First-principles data

Calculations on a pair made of Cl on the O site and Y on the Al site in α-Al₂O₃ (charge 0, spin 1/2, about C1 symmetry, nucleus: Cl with 3 Al at 2.12 to 2.24 Å and 1 Y at 2.44 Å, part of the defect, 2.44 Å from the atom with the most spin) with r²SCAN on HSE06 geometries (remark: this charge is never the stable one; the isotropic part lacks core polarization; in a test radical the isotropic part was over 25% off the all-electron value) yield an a_iso(³⁵Cl) of 22.0 MHz and a ³⁵Cl dipolar hyperfine constant T (A∥ = a_iso + 2T) of -1.43 MHz.

With r²SCAN on HSE06 geometries, we obtain for a pair made of Cl on the O site and F on the O site in m-ZrO₂ (charge +1, spin 1/2, on the O site with 3 Zr at a mean 2.09 Å and the O site with 3 Zr at a mean 2.09 Å, about C1 symmetry, nucleus: Cl with 3 Zr at 2.45 to 2.64 Å, 1 F at 2.61 Å and 3 O at 2.69 to 2.79 Å, part of the defect, 2.45 Å from the atom with the most spin) (remark: the isotropic part lacks core polarization; in a test radical the isotropic part was over 25% off the all-electron value) an a_iso(³⁵Cl) of -1.35 MHz and a ³⁵Cl dipolar hyperfine constant T (A∥ = a_iso + 2T) of 0.88 MHz.